Simulation summary

Calculations on the molybdenum iron aluminum silicide MoFe$_3$Al$_6$Si$_2$ (P4/mmm) with r²SCAN yield a formation energy of -0.27 eV per atom.
With r2SCAN+rVV10, we obtain for Zn$_4$As$_2$Se (P2/m) a formation energy of -0.32 eV per atom.